Computed values

With r2SCAN meta-GGA, we obtain for Mn$_3$CrN (space group Pmn2$_1$, no. 31) a DOS at E$_F$ of 0.55 per eV per atom.

With r2SCAN meta-GGA, we obtain for In$_2$PdBa$_3$ (space group C2/c, no. 15) a DOS at E$_F$ of 0.65 per eV per atom.

With r2SCAN+rVV10, we obtain for Fr2NaYbAt6 (space group Fm-3m) a DOS at E$_F$ of 0.93 per eV per atom.

Calculations on Rh$_2$HfCa (space group P4/mmm, no. 123) with r2SCAN meta-GGA yield a DOS at E$_F$ of 0.36 per eV per atom.

With r2SCAN meta-GGA, we obtain for NbMgSr$_2$O$_6$ (space group Fm-3m, no. 225) a DOS at E$_F$ of 0.32 per eV per atom.

With r2SCAN meta-GGA, we obtain for PbTl$_2$Pt$_3$Ca$_3$ (space group Amm2, no. 38) a DOS at E$_F$ of 0.40 per eV per atom.

Calculations on Sn$_8$NiY$_4$ (space group Pmm2, no. 25) with r2SCAN meta-GGA yield a DOS at E$_F$ of 0.33 per eV per atom.

With r2SCAN meta-GGA, we obtain for Ga$_4$Zn$_3$AgBa$_2$ (space group P-4m2, no. 115) a DOS at E$_F$ of 0.50 per eV per atom.